We ran r2SCAN meta-GGA on Ta6RhAu (Pm-3) and found that its bulk modulus is 227 GPa.
We ran r²SCAN+rVV10 on Li$_2$TiTeO$_6$ (Pnn2, orthorhombic) and found that its bulk modulus is 115 GPa.